Calculated properties

Crystal; System; Method; Mean Hf-Cl bond length between it and the substrate before the kick [Å]; Average length of the Hf-Cl bonds within the group before the kick [Å]; Summed Bader atomic charges of the moiety before the momentum kick [e]; q_Bader of the kicked Hf (before the kick) [e]; Average Bader charge on the bonded Cl neighbours prior to recoil [e]
monoclinic HfO2(-111), initially bare, with O replaced by 2 Cl at 5.3 per nm²; recoil ejection of HfCl3 from the surface, whole HfCl3 group kicked along the outward surface normal, 3 Hf–Cl bonds to the surface, group's Hf atom 1.59 Å below the topmost atom, 1.31 nm² cell, 0 K; r²SCAN; 2.65; 2.32; 0.62; 2.37; -0.67